DFT results

We ran rev-vdW-DF2 on the formation of Rh* and CH2CHCH2* from Rh(CH2CHCH2)* on Rh(111) precovered with 11.9 × 10¹⁴ O atoms/cm² (1.01 nm² of surface per periodic cell) (remark: this method missed its lab check on clean surfaces' barriers; the layer rearranges into a higher form than its reference, and a lower one may exist; the barrier may be too high, as the path starts above the reactants' lowest state) and found that its activation barrier from the adsorbed reactant is 2.34 eV and its reverse activation barrier from the separately adsorbed products is 1.56 eV.
We ran optB88-vdW//rev-vdW-DF2 on the dissociation of adsorbed Al(N(CH3)2)Cl2 into adsorbed Al(N(CH3)2)Cl and Cl on Al/Ni-terminated NiAl(110) (remark: the same calculation in rev-vdW-DF2 missed its lab check) and found that its activation barrier from the adsorbed reactant is 0.40 eV and its energy of the transition state relative to the gas-phase reactant is -1.86 eV.
We ran optB88-vdW//rev-vdW-DF2 on the reaction CH2CO* → CH2* + CO* on Mo(321) (remark: the same calculation in rev-vdW-DF2 missed its lab check) and found that its activation barrier from the adsorbed reactant is 0.80 eV and its energy of the transition state relative to the gas-phase reactant is -2.06 eV.
We ran optB88-vdW//rev-vdW-DF2 on the reaction Al(C2H5)3I* → Al(C2H5)3* + I* on Al-terminated γ-TiAl(110) (remark: the same calculation in rev-vdW-DF2 missed its lab check; only an estimate, as no saddle converged; further bonds break past the saddle) and found that its activation barrier from the adsorbed reactant is 0.33 eV.
We ran RPBE//rev-vdW-DF2 on SiCl2SiCl3* → SiCl3* + SiCl2* on Si-terminated C54-TiSi2(111) and found that its activation barrier from the adsorbed reactant is 0.61 eV.
We ran RPBE//rev-vdW-DF2 on the dissociation of SiIN(C(CH3)(NCH3))(CH3)* into Me-amd* and SiI* on Si-terminated CoSi2(111) (Me-amd: N,N'-dimethylacetamidinate) and found that its activation barrier from the adsorbed reactant is 1.19 eV.
When CHCHC* → CHC* + CH* on Al-terminated RuAl(100) is calculated with optB88-vdW//rev-vdW-DF2 (remark: the same calculation in rev-vdW-DF2 missed its lab check), the activation barrier from the adsorbed reactant is 1.86 eV.
We ran optB88-vdW//rev-vdW-DF2 on the reaction Ru(cymene)(chd)* → Ru(cyclo[CH2CHCHCHCHCH])(cymene)* + H* on Ru(0001) precovered with 5.7 NH per nm² (1.59 nm² cell, chd: 1,3-cyclohexadiene, cymene: p-cymene) (remark: the same calculation in rev-vdW-DF2 missed its lab check on clean surfaces' barriers) and found that its activation barrier from the adsorbed reactant is 1.04 eV.
We ran r²SCAN+rVV10//rev-vdW-DF2 on the Al(C2H5)Br2* fragmentation step giving AlBr2* + C2H5* on an Al3Sc(111) slab with an Al/Sc mixed termination (remark: the same calculation in rev-vdW-DF2 missed its lab check) and found that its activation barrier from the adsorbed reactant is 0.94 eV and its energy of the transition state relative to the gas-phase reactant is -1.17 eV.
When the reaction cyclo[CH(SiH2)CHCHCHCH]* → (Cp)* + SiH2* on Co/Si-terminated CoSi(100) is calculated with RPBE//rev-vdW-DF2, the activation barrier from the adsorbed reactant is 0.72 eV.
When the splitting of surface-bound CH2CH into surface-bound C2H2 and one hydrogen adatom on the (001) face of beta-Mo2N terminated by molybdenum and nitrogen is calculated with rev-vdW-DF2 (remark: this method missed its lab check), the activation barrier from the adsorbed reactant is 0.36 eV.
When dissociation of adsorbed SiClF into SiF* and Cl* on Si-terminated NiSi2(111) is calculated with RPBE//rev-vdW-DF2, the activation barrier from the adsorbed reactant is 0.32 eV.
We ran optB88-vdW//rev-vdW-DF2 on the reaction C6H6* → cyclo[CCHCHCHCHCH]* + H* on Si-terminated Mo3Si(110) (remark: the same calculation in rev-vdW-DF2 missed its lab check) and found that its activation barrier from the adsorbed reactant is 1.09 eV and its energy of the transition state relative to the gas-phase reactant is 0.48 eV.
When the elementary step SiHF2* + * → SiF2* + H* on W(110) is calculated with rev-vdW-DF2 (remark: this method missed its lab check), the activation barrier from the adsorbed reactant is 0.09 eV.
When the reaction Ti(N(CH3)2)2(NH3)Cl* → Ti(N(CH3)2)2(NH2)Cl* + H* on N/Ti-terminated TiN(100) is calculated with RPBE//rev-vdW-DF2, the activation barrier from the adsorbed reactant is 0.92 eV.
When the elementary step SiHF* + * → SiF* + H* on Ir(111) is calculated with RPBE//rev-vdW-DF2 (remark: the saddle is mainly another motion than the bond's breaking), the activation barrier from the adsorbed reactant is 0.06 eV.
When the reaction SiHOCH(CH2N(CH3)2)(CH3)* → dmap* + SiH* on Ni/Si-terminated NiSi(010) (axes b < a < c) (dmap: 1-dimethylamino-2-propoxide) is calculated with rev-vdW-DF2 (remark: this method missed its lab check), the activation barrier from the adsorbed reactant is 0.02 eV.
When the dissociation of adsorbed HCl into adsorbed Cl and H on Si-terminated tetragonal WSi2(112) is calculated with rev-vdW-DF2 (remark: this method missed its lab check), the activation barrier from the adsorbed reactant is 0.20 eV and the energy of the transition state relative to the gas-phase reactant is -0.06 eV.
We ran optB88-vdW//rev-vdW-DF2 on the reaction Cu(hfac)(vtms)* → Cu(CF3C(O)CC(CF3)O)(vtms)* + H* on Al-terminated θ-CuAl2(001) precovered with 15.9 Al per nm² (1.83 nm² cell, hfac: hexafluoroacetylacetonate, vtms: vinyltrimethylsilane, SiC5H12) (remark: the same calculation in rev-vdW-DF2 missed its lab check on clean surfaces' barriers; the surface itself rearranges; a bond is so stretched that an adsorbate may be little more than its pieces; an adsorbed state may be short-lived; it may split as it lands; the barrier may be far too high, as the path may not begin at the reactant's lowest pose) and found that its activation barrier from the adsorbed reactant is 2.68 eV.
When the reaction Ir(C2H4)(Cp)* → Ir(Cp)* + C2H4* on Si-terminated IrSi(011) (axes b < a < c) is calculated with rev-vdW-DF2 (remark: this method missed its lab check), the activation barrier from the adsorbed reactant is 0.60 eV.
We ran RPBE//rev-vdW-DF2 on the reaction (Cp)* → CHCHCHCHCH* on Si-terminated MnP-type RhSi(011) (axes b < a < c) and found that its activation barrier from the adsorbed reactant is 1.83 eV.
We ran r²SCAN+rVV10//rev-vdW-DF2 on the reaction Al(dmap)(CH3)2* → Al(dmap)(CH3)* + CH3* on Cu(111) (dmap: 1-dimethylamino-2-propoxide) (remark: the same calculation in rev-vdW-DF2 missed its lab check) and found that its activation barrier from the adsorbed reactant is 0.37 eV and its energy of the transition state relative to the gas-phase reactant is -0.88 eV.
We ran RPBE//rev-vdW-DF2 on the elementary step CHCHC(CHC)CHC* + * → CCHC(CHC)CHC* + H* on Ni(111) and found that its activation barrier from the adsorbed reactant is 0.65 eV.
When the reaction CH3CH(CH3)NC(CH3)NC(CH3)CH3* → CH3CH(CH3)NC(CH3)NC(CH2)CH3* + H* on Ni-terminated δ-Ni2Si(100) (axes b < a < c) is calculated with RPBE//rev-vdW-DF2, the activation barrier from the adsorbed reactant is 0.73 eV and the energy of the transition state relative to the gas-phase reactant is 0.13 eV.
When the reaction Co(acac)* → Co(CH3C(O)CHC(CH2)O)* + H* on Co(0001) (acac: acetylacetonate) is calculated with r²SCAN+rVV10//rev-vdW-DF2 (remark: the same calculation in rev-vdW-DF2 missed its lab check), the activation barrier from the adsorbed reactant is 0.38 eV.
We ran RPBE//rev-vdW-DF2 on the reaction Mo(CO)* → Mo* + CO* on Si-terminated hexagonal MoSi2(10-11) (remark: an earlier saddle may be higher) and found that its activation barrier from the adsorbed reactant is 1.36 eV.
We ran r²SCAN+rVV10//rev-vdW-DF2 on decomposition of surface-bound RuCl4 to RuCl3* and Cl* on Ru/Si-terminated CsCl-type RuSi (110) (remark: the same calculation in rev-vdW-DF2 missed its lab check; may be bound too weakly, as this method favours another spin; further bonds break past the saddle) and found that its activation barrier from the adsorbed reactant is 0.35 eV and its energy of the transition state relative to the gas-phase reactant is -4.25 eV.
When CH2CH* → CH2* + CH* on Si-terminated TaSi2(10-12) is calculated with r²SCAN+rVV10//rev-vdW-DF2 (remark: the same calculation in rev-vdW-DF2 missed its lab check), the activation barrier from the adsorbed reactant is 0.85 eV.
We ran r²SCAN+rVV10//rev-vdW-DF2 on CH2CH* → CH2* + CH* on Si-terminated NbSi2(10-12) (remark: the same calculation in rev-vdW-DF2 missed its lab check; the barrier may be far too high, as the path may not begin at the reactant's lowest pose) and found that its activation barrier from the adsorbed reactant is 0.93 eV.
We ran rev-vdW-DF2 on the reaction Ta(NH2)I* → TaI* + NH2* on N-terminated ε-TaN(10-11) (remark: this method missed its lab check) and found that its activation barrier from the adsorbed reactant is 0.70 eV.